* m-HfO$_{2}$, ($\mathrm{W_{Hf}}$–$\mathrm{O_{i}}$) defect complex, net charge 0 e: DFT (r2SCAN) (remark: such values missed their lab check, which had only other elements; the frozen core may make Hf's shifts 10 to 20% too large) Hf 4f binding energy shift relative to defect-free bulk in the initial-state approximation (single atom 2.6 Å from the defect centre) 0.09 eV, Hf 4f binding energy shift relative to defect-free bulk in the initial-state approximation (single atom 2.7 Å from the defect centre) 0.45 eV, Hf 4f binding energy shift relative to defect-free bulk in the initial-state approximation (single atom 4.5 Å from the defect centre) 0.24 eV